Computed values

Within MACE-MPA-0 (machine-learned potential), ordered CuSi0.5Ge0.5O3 (Pmm2) (remark: doubtful: it includes the strain energy of another functional's geometry) is found to have a ΔE_mix vs. Pmma CuSiO3 and Pmma CuGeO3 of 2.865 meV per atom.